Simulation summary

Experiment gives CoF3 (perovskite) a Néel temperature of 460 K. Within PBE force theorem, Monte Carlo, CoF3 [C2/c] (transition: Néel) is found to have an AFM transition temperature T_N from force-theorem J_ij of 219 K.
Within PBE force theorem, Monte Carlo, K2MnS6 [#148] (transition: Néel) is found to have an AFM transition temperature T_N from force-theorem J_ij of 282 K.